Calculated properties

compound  symmetry  case  method  remark  result
intermediate complex in the ligand exchange MoO₂Br₂ + AlI₃ → MoO₂BrI + AlBrI₂ in the gas phase  -  singlet, with both the old and the new bonds  r2SCAN-D4//ωB97X-D3(BJ)  not checked against measurements  H_rel (298 K, separated reactants as zero) -31.0 kJ mol⁻¹
amorphous 3:1:1 indium-gallium-zinc oxide  -  In atom (neighbours O at 2.09, 2.13, 2.17, 2.18, 2.21 and 2.55 Å; nearest metal In at 3.13 Å; 5.32 Å from the defect) at an O vacancy (charge +1; the missing O was bonded to 4 In; nearest metals In at 2.1 Å, In at 2.2 Å, In at 2.5 Å, In at 2.6 Å and In at 3.6 Å)  HSE06 on r2SCAN geometries  not checked against measurements; a learned potential made the glass; the structure isn't a minimum in HSE06; this method's Ga and In couplings were 30 to 70% too small in two measured radicals; the isotropic part lacks core polarization; this form is never the stable one in HSE06  isotropic hyperfine constant A_iso of ¹¹⁵In 52.7 MHz; principal hyperfine parameter Aii of ¹¹⁵In (smallest in magnitude) 51.1 MHz; principal value of A(¹¹⁵In) with the second-largest magnitude 51.3 MHz; strongest principal hyperfine coupling to the indium-115 nucleus 55.6 MHz
rock-salt MgO  -  Ga interstitial migration, path: the lowest for long-range travel, charge +3  DFT-PBEsol  a rival form or path lies close; not checked against measurements  lowest principal value of the elastic dipole difference, saddle point minus orientation-averaged ground state (positive = expansive) -17.5 eV; intermediate principal component of the activation elastic dipole, saddle point minus orientation-averaged ground state (positive if it expands the crystal) 8.9 eV; maximum eigenvalue of the elastic dipole difference P_saddle − ⟨Pgs⟩, with ⟨ ⟩ the average over orientations (positive = expansive) 10.7 eV
amorphous SiO₂ surface bearing 4.1 OH groups per nm²  -  reaction O-H* + MoO2Cl2 → O-MoO2Cl* + HCl at a full inhibitor layer of trimethoxy(propyl)silane (bound by Si(nPr)(OMe)3 + H* → SiC5H13O2* + CH4O; 2.8 per nm²), 1.45 nm² cell  r2SCAN+rVV10  one patch of a glass that a learned potential made; the slab has a lower form  q_Bader of the reacting O atom at the transition state -1.44 e; q_Bader of the reacting H atom at the transition state 0.49 e; q_Bader of the reacting Mo atom at the transition state 2.60 e; q_Bader of the reacting Cl atom at the transition state -0.53 e
pristine (001) facet of m-HfO₂  -  S atom (in SH; bonded to H, and to Hf of the surface; accepting an H bond from O) of reacted H2S (split into SH (on Hf) and H (on O)), coverage 0.95 per nm²  r2SCAN ΔSCF on r2SCAN+rVV10 geometries  its lab check passed, but had no case like this; the surface is metastable, as it has a lower form; other products may be lower  S 2p3/2 BE (vs. E_vac of the adsorbate-free surface, one-point calibration to experiment) 167.71 eV
amorphous 2:2:1 indium-gallium-zinc oxide  -  O atom (bonded to 2 In and 1 Ga; to 2 In and 2 Ga without the defect; 2.91 Å from the defect) at interstitial H (charge -1; as a hydroxyl; nearest metals In at 2.6 Å, Ga at 2.7 Å, In at 2.8 Å, In at 2.9 Å and In at 2.9 Å)  HSE06 on r2SCAN geometries  such values missed their lab check; a learned potential made the glass; the structure isn't a minimum in HSE06; metals trap two of the electrons, and in HSE06 such forms are almost never as stable as charge +1; includes a lasting rearrangement of the glass; the sign means little, as η is near 1  ¹⁷O quadrupolar coupling constant C_Q 5.37 MHz
gas-phase reaction ScCp3 + H2O → ScCp2(OH) + CpH  -  -  PBE0-D3(BJ)  -  imaginary frequency of the transition state (absolute value) 1089 1/cm; interatomic distance between oxygen and hydrogen in the transition state, for the bond that breaks 1.333 Å; interatomic distance between scandium and carbon in the transition state, for the bond that breaks 3.658 Å; transition-state C-H bond length (bond being formed) 1.333 Å; transition-state Sc-O bond length (bond being formed) 2.051 Å
Cl occupying the oxygen site in amorphous 3:2:1 In-Ga-Zn oxide  -  charge +1, as a chloride ion, with Cl bonded to Ga at 2.34 Å, In at 2.48 Å  DFT (r2SCAN)  a learned potential made the glass  harmonic frequency of the defect's highest localized mode with the host clamped 262 1/cm; net atomic charge of that Cl from Bader analysis -0.60 e
wurtzite AlN  P6₃mc, No. 186  pair made of an Al vacancy and Al-site Y, net spin 2 μB at charge +1 and 3 μB at charge 0, in a metastable form at charge 0  DFT (r2SCAN)  the same atoms are lower as another defect; a lower electronic state was found; such values missed their lab check  luminescence band width at 0 K for capture of an electron by the defect with charge +1 0.53 eV; FWHM at 0 K of the luminescence from hole capture by a centre of charge 0 0.59 eV
hydrolysis of the Si–N bond in the silicon nitride cluster model Si(NH₂)₃-N(SiH₃)₂ by water in aqueous solution  -  3 further explicit waters, in pure water, associative path  r2SCAN-D4/SMD//B3LYP-D4  this method missed its lab check; in ωB97M-V/SMD it lies below a neighboring minimum, so is no barrier from that side  Gibbs free energy change from the isolated reactants to the second transition state (hydrogen transfer) at 25 °C 36.9 kJ mol⁻¹
W(110) (clean surface)  -  tetrakis(ethylmethylamido)hafnium adsorbed on a full inhibitor layer of aniline (bound by aniline → C6H6N* + ½ H2; 2.0 per nm²), less one molecule per cell,, 1.48 nm² cell, gas at 10 Pa  transition-state theory on optB88-vdW//r2SCAN+rVV10  not checked against measurements; with estimated vibrations  log10(θ) at adsorption-desorption equilibrium for the intact molecule, 250 °C, reactions ignored -3.6
*CH₃C(CH₂)NH → *CH₃C(CH₂)N + *H on NiSi₂(111) (Si-terminated)  -  -  harmonic transition-state theory on r2SCAN+rVV10//rev-vdW-DF2  the same calculation in rev-vdW-DF2 missed its lab check on barriers  log10 k_fwd (s⁻¹) at 200 °C 0.9; log10 k_fwd (s⁻¹) at 300 °C 3.0; log10 k_fwd (s⁻¹) at 400 °C 4.4; log10 of the reverse reaction rate per site in s⁻¹ at unit coverages and 300 °C 2.8
first Ga-Sb hydrolysis transition state (GaSb cluster model Ga(OH)₂(H₂O)-SbH₂, aqueous)  -  3 further explicit waters, in pure water, hydrolysis; at this point: H transfer  ωB97M-V/SMD//B3LYP-D4  -  Ga(central)–Sb(leaving) Wiberg index 0.78; IAO-derived charge of the gallium center 1.09 e; leaving-antimony IAO charge 0.38 e
[Cu(NH₃)₂(OH)(H₂O)₂]⁺ cation in water  -  square pyramidal, doublet  B3LYP-D4/C-PCM with no outer waters  -  O-H bond distance (most positive H) 0.972 Å; vibrational ZPE 360.2 kJ mol⁻¹; co-ordination number of the copper centre 5
monoclinic (P21/c) ZrO2 with Zn on 3.12% of the cation sites and compensating vacancies on 1.56% of the O sites  -  clamped to the polar phase's (001) plane at 0% biaxial strain, in its own lowest orientation, one quasi-random Zr31ZnO63 cell  HSE06 on r2SCAN+rVV10 geometries  not checked against measurements  calculated electronic band gap (counting any defect levels) 5.30 eV
substitutional Ti on Ni sites at the (101) twin boundary of MnP-type NiSi  -  substituting for Ni 1.0 Å from the boundary plane, one solute atom per 1.01 nm²  DFT (r2SCAN)  not checked against measurements  segregation energy relative to a substitutional site in bulk NiSi (negative = favorable segregation) -1.22 eV